Calculated properties

Cu substituting for Ni at the Σ5 (310)[001] symmetric tilt grain boundary in CsCl-type NiAl, one solute atom per 0.78 nm² | PBEsol (remark: not checked against measurements) | segregation energy from a substitutional site in bulk NiAl (negative if bound) (most stable site): -0.26 eV
3-layer MoSe₂ slab with the stacking sequence AbA-BaB-AbA, sites labeled bottom to top, uppercase for anions and lowercase for cations | HSE06-D3(BJ) on r2SCAN+rVV10 geometries (remark: not checked against measurements) | electrostatic potential step (vacuum above minus below): 0.0 mV | out-of-plane 2D polarization (positive upward): 0.000 pC/m
amorphous InGaZnO_x (In/Ga/Zn molar ratio 1/3/2), O atom (bonded to 2 In and 2 Zn at 1.97 to 2.26 Å), undefected host, quenched structure no. 7 | LAK on r2SCAN geometries (remark: such values missed their lab check; a learned potential made the glass; the sign means little, as η is near 1) | quadrupole coupling C_Q of ¹⁷O: 1.29 MHz
otherwise hydrogen-terminated Si(110) surface, band of the bend of SiH bonded to Ge and two Si (mixed with the bend of SiH bonded to three Si; 2 modes per cell) at the reacting site after the step Cl* + H* → HCl(g) (at two bonded surface atoms (Si-Cl and Ge-H)), 1.3 nm² supercell | PBEsol (remark: not checked against measurements; the product may have lower forms; rough, from few k-points) | infrared intensity (per cell, summed over both in-plane directions): 440 km/mol
bare W(110), reaction [C5H7O2]* + HfCp(OMe)3 → OMe* + [C5H7O2]Hf(C5H5)(OMe)2* (HfCp(OMe)3 = (cyclopentadienyl)trimethoxohafnium) at a full inhibitor layer of acetylacetone (enol) (bound by Hacac → C5H7O2* + ½ H2; 2.7 per nm²), 1.48 nm² cell, gas at 10 Pa | transition-state theory on r2SCAN+rVV10 (remark: not checked against measurements; with estimated vibrations) | log10 of the prefactor of the reaction from the adsorbed state in s⁻¹ (250 °C): 7.1 | log10 of the rate constant of the reaction from the adsorbed state in s⁻¹ (250 °C): -12.5
bare Cu(111), O atom (bonded to 2 H, and to Cu of the surface) of intact adsorbed H2O, coverage 1.14 per nm² | r2SCAN on r2SCAN+rVV10 geometries | Bader charge of O (ground state): -1.25 e | Bader charge of O (with the core hole, counting its charge): -1.40 e | adsorbate's gain of Bader electrons with the core hole (which overstates the charge transfer): 0.53
amorphous In-Ga-Zn oxide (In:Ga:Zn = 3:1:2), In atom (with a share of the trapped electrons; neighbours O at 2.22, 2.25, 2.28 and 2.35 Å; nearest metal In at 3.03 Å; 1.52 Å from the defect) at an O vacancy (charge 0; the missing O was bonded to 2 In and 1 Ga; nearest metals In at 1.5 Å, In at 1.6 Å, Ga at 2.9 Å, Ga at 3.1 Å and In at 3.4 Å) | HSE06 on r2SCAN geometries (remark: such values missed their lab check, which had only other elements; a learned potential made the glass; it may ionize in a larger cell; includes a lasting rearrangement of the glass) | quadrupole coupling C_Q of ¹¹⁵In: -231 MHz | field-gradient asymmetry η: 0.53
α-cristobalite SiO2(101) with 4.9 single silanols per nm², reaction O-Sn(NMe2)3* → O-Sn(NMe2)(NMeCH2)* + HNMe2 (hydrogen transfer between ligands; following O-H* + Sn(NMe2)4 → O-Sn(NMe2)3* + HNMe2; the grafted Sn is bonded to one O of the surface), 1.63 nm² cell | transition-state theory on HSE06-D3(BJ)//r2SCAN+rVV10 (remark: not checked against measurements; a lower path may exist) | log10 of the rate constant of crossing the barrier in s⁻¹ (100 °C): -14.4 | log10 of the rate constant of crossing the barrier in s⁻¹ (200 °C): -8.8 | log10 of the rate constant of crossing the barrier in s⁻¹ (300 °C): -5.1 | log10 of the rate constant of crossing the barrier in s⁻¹ (400 °C): -2.5
O-adsorbed freestanding monolayer MoS₂, adsorbate density 0.72 nm^-2 | HSE06-D3//r2SCAN+rVV10 (remark: not checked against measurements) | adsorption energy (negative if bound): -3.21 eV | adsorption energy (against half a free O2 molecule): -0.50 eV
gas-phase dissociative ionization e⁻ + tBuNH2 → NHtBu + H⁺ + 2 e⁻, parent molecule: tert-butylamine | B2GP-PLYP-D3(BJ)//ωB97X-D3(BJ) (remark: this method's mean absolute error is over its lab check's limit) | thermochemical threshold energy at 0 K: 17.76 eV
the reaction CH2CH* → C2H2* + H* on Si-terminated C49-TiSi2(021) (axes a < c < b) | harmonic transition-state theory on optB88-vdW//rev-vdW-DF2 (remark: the same calculation in rev-vdW-DF2 missed its lab check on barriers) | log10 of the forward rate constant in s⁻¹ (200 °C): 5.6 | log10 of the forward rate constant in s⁻¹ (300 °C): 6.8 | log10 of the forward rate constant in s⁻¹ (400 °C): 7.7 | log10 of the backward rate constant in s⁻¹ (300 °C, per site at unit coverages): 7.9
gas-phase reaction [In(NEtMe)]2 → 2 In(NEtMe) | a collision-limit estimate on CCSD(T)//PBE0-D3(BJ) (remark: not checked against measurements) | log10 of an upper bound on the high-pressure rate constant in s⁻¹ (200 °C): 6.1 | log10 of an upper bound on the high-pressure rate constant in s⁻¹ (300 °C): 8.4 | log10 of an upper bound on the high-pressure rate constant in s⁻¹ (400 °C): 10.1
2H-aluminum nitride, C_N center, spin state with total moment 1 μB for defect charge +4 and 0 μB for defect charge +3 | r2SCAN (remark: it has rearranged away from the named sites; one charge is never the lowest (negative U); the spin is unsure; a lower electronic state was found; an unsure charge correction; one charge would lose its carrier to a band; such values missed their lab check) | emission width at 0 K (electron capture at charge +4): 0.55 eV
C in Fd-3m, interstitial Ti, in the lowest form on its migration path | HSE06 (remark: the same calculation in r2SCAN missed its lab check) | lowest principal value of the elastic dipole (positive if it expands the crystal) (charge 0): 22.0 eV | middle principal value of the elastic dipole (positive if it expands the crystal) (charge 0): 22.0 eV | highest principal value of the elastic dipole (positive if it expands the crystal) (charge 0): 133.6 eV
rutile TiO2, (111) film at -3% biaxial strain, space group Cm, the ideal rutile cell's axes a ≤ b, single domain at 0 K and fixed strain | LDA (remark: the same calculation in r2SCAN+rVV10 missed its lab check; a very soft mode makes the permittivity uncertain normal to the film; functionals disagree over twofold along one direction; functionals disagree on how polar it is; the cell is polar, so this may be a frozen ferroelectric's response; undoped rutile TiO2 comes out much too soft) | mean static permittivity: 460 | static permittivity normal to the film: 1100 | static permittivity along a: 463 | static permittivity along b: 463 | static permittivity along c: 454
the gas-phase dissociative electron attachment e⁻ + SnFBr → SnF⁻ + Br | r2SCAN-D4//ωB97X-D3(BJ) (remark: not checked against measurements) | thermochemical threshold energy at 0 K: 2.34 eV
the reaction Al(CH3CH(CH2)CH3)Cl2* → Al(CH3CH(CH2)CH3)Cl* + Cl* on Al-terminated Al3Ta(110) | optB88-vdW//rev-vdW-DF2 (remark: this method puts whole depositions too far uphill) | reaction energy (each species adsorbed separately): 0.49 eV
CH₃C(CH)N adsorbate on Mo(111) | RPBE//rev-vdW-DF2 (remark: the same calculation in rev-vdW-DF2 missed its lab check) | formation energy (against CH4(g), NH3(g) and H2(g)): 2.68 eV
pair of neutral Si and Ru atoms in vacuum, lowest state found, referenced to the free atoms | scalar-relativistic Hartree-Fock (remark: not checked against measurements) | interaction energy (1.8 Å apart): 1.541 eV | interaction energy (2 Å apart): -0.042 eV
fluorinated wurtzite ZnO(10-10) with 11.9 F/nm², ligand transfer F* + TiCl4 → Cl* + TiFCl3, which hands Cl to a top Zn atom (originally bonded to 4 F and 1 O), surface unit cell of 1.34 nm² | RPBE//r2SCAN+rVV10 (remark: r2SCAN+rVV10 missed its lab check on barriers; a higher saddle may lie on the way; a lower path may exist; the barrier may be largely the molecule's release from another site; the saddle covers only part of the step; the surface is metastable, as it has a lower form) | transition-state energy (relative to the separated reactants): 0.95 eV | reverse barrier (from an intermediate): 0.66 eV
interstitial H atom in the vicinity of the a-HfO₂/a-SiO₂ interface, host a-SiO₂, depth from interface 2: 4.0 Å, bonded neighbors: 1 O at q = +1, 1 Si at q = -1 | HSE06 (remark: one site in one model; its depth differs with its charge) | net spin moment (charge state +1): 0.00 μB | length of the H atom's shortest bond, to O (charge state +1): 0.983 Å | intrinsic atomic orbital (IAO) charge of the H atom (charge state +1): 0.44 e
amorphous HfO₂ with 6.7×10¹⁴ OH/cm², reaction PH3 → PH2* + H* (with the H going to the surface's O), 1.19 nm² surface unit cell | HSE06-D3(BJ)//r2SCAN+rVV10 (remark: not checked against measurements; one patch of a glass that a learned potential made; other bonds change too) | reaction energy (from the separated reactants to the adsorbed products, with the surface annealed): -0.20 eV
aqueous conversion of [Cd(C6H4N3)(H2O)5]⁺ (octahedral, singlet, ligand bound by 1 ring N) to [Cd(C6H4N3)(H2O)4]⁺ (trigonal bipyramidal, singlet, ligand bound by 1 ring N), balanced by liquid water; ligand, in any protonation state: benzotriazole | r2SCAN-D4/SMD//B3LYP-D4 with no outer waters (remark: not checked against measurements) | standard Gibbs energy change at 25 °C: 10.7 kJ/mol
gaseous GaMe, name: methylgallium | ωB97X-D3(BJ) | Hirshfeld charge on the Ga atom: 0.23 e | Hirshfeld charge on the methyl ligand: -0.23 e